First-principles data

Formula & Symmetry & System & Theory & Remark & Highest-frequency Γ mode without LO–TO splitting [cm⁻¹] \\
\hline
Ag$_{3}$AuSe$_{2}$ (silver gold selenide) & R32 & uniaxially strained by +2% along [11$\bar{2}$0] & DFT-PBEsol & without LO-TO splitting & 201 \\